According to PBEsol+DMFT, TiZr2Mo [Fm-3m] has a maximum long-time d-shell magnetic moment in the paramagnetic phase of 0.593 μB, a maximum instantaneous local moment of a d shell of 1.793 μB and a m*/m_band of 1.247.
According to PBEsol, tetragonal Pt2Ta [I4/mmm] has a C13 of 190.2 GPa, a C33 of 497.6 GPa, a C44 of 103.5 GPa, an isotropically averaged Drude plasma energy of 4.594 eV, a ħω_p,ab of 4.727 eV and a c-axis Drude plasma frequency of 4.316 eV.
At the HSE06 level, AgCuGa2O4 [P-6m2] (at 1.5 GPa) shows a calculated energy band gap of 1.74 eV.
According to HSE12, orthorhombic GaV [Cmcm] (remark: without LO-TO splitting) has an ω_max(Γ) of 332 1/cm.
According to r2SCAN, MoPt2-type Pt2V (+1% isotropic strain within the (001) plane) has a density of states within about 0.2 eV of the Fermi energy of 0.676 states/eV per atom, a ⟨vF⟩ of 4.747 10⁵ m/s, a total energy per atom referenced to zero strain of 4.277 meV/atom and an average of the two in-plane principal stresses (tension taken as positive) of 4.599 GPa.
According to PBEsol, Al2CS [I-42d] has a Voigt–Reuss–Hill shear modulus of 66.64 GPa, a modulus of elasticity (Hill average) of 168.0 GPa, a C11 of 174.5 GPa, a C12 of 85.41 GPa and a C13 of 90.61 GPa.
According to HSE06, MgSc2Ta [Cmmm] has an E_form of 0.04 eV/atom.
According to MACE-MPA-0 (machine-learned potential), Y2SiS [I41/amd] has a C44 of 28.22 GPa, a Poisson's ratio (Voigt–Reuss–Hill average) of 0.249, an aggregate compressional wave velocity VP of 5.736 km/s, an isotropic aggregate VS of 3.315 km/s and a Debye temperature from elastic constants of 383.7 K.
At the LDA level, orthorhombic ordered Ti0.25Zr0.75N [Pmmm] shows a density of states within about 0.2 eV of the Fermi energy of 0.354 states/eV per atom.
At the optB88-vdW level, trigonal Mn2Ni9Sn [P-3m1] shows a magnetic moment of 0.80 μB/atom.
At the r2SCAN level, BiSbV2O8 [P2] (+1.5% biaxial strain in the (100) plane) shows a distance from V to its farthest first-shell neighbor of 1.755 Å and a lattice strain perpendicular to the (100) planes of 0.323 %.
According to GFN1-xTB (tight binding), WGe5C6 [C222] has a mean atomic volume of 12.9 Å³/atom.